DFT results

compound  case  method  remark  result
tetragonal (P42/nmc) Hf0.5Zr0.5O2 with Al on 12.5% of the cation sites and W on 6.25% of the cation sites  stress-free, one quasi-random Hf13Zr13Al4W2O64 cell  r²SCAN+rVV10  the tetragonal cell is distorted, and is tetragonal only on average  mass density 7.879 g/cm3; effective infrared-active mode frequency 260 cm^-1
w-AlN:La with La at 33.3% of cation sites  (0001) film at +1% biaxial strain, one quasi-random Al32La16N48 cell  r²SCAN+rVV10  -  mass density 4.819 g/cm3; effective polar phonon frequency (⊥ c) 398 cm^-1; effective polar-mode frequency along the c-axis 374 cm^-1
w-AlN:B with B at 4.17% of cation sites  (0001) film at -3% biaxial strain, one quasi-random Al46B2N48 cell  r²SCAN+rVV10  -  mass density 3.446 g/cm3; effective polar phonon frequency (⊥ c) 728 cm^-1; effective polar-mode frequency along the c-axis 664 cm^-1
w-GaN:Sc with Sc at 20.8% of cation sites  stress-free, one quasi-random Ga38Sc10N48 cell  r²SCAN+rVV10  -  mass density 5.488 g/cm3; effective polar phonon frequency (⊥ c) 545 cm^-1; effective polar-mode frequency along the c-axis 493 cm^-1